Computed values

orthorhombic In$_3$PAsN in Imm2, #44 by r2SCAN meta-GGA (remark: without LO-TO splitting) → top zone-centre optical mode 409 cm⁻¹
rhombohedral Sn$_2$In$_2$AuSb in R-3m, #166 by DFT (PBEsol) → ΔH$_f$ -0.05 eV atom⁻¹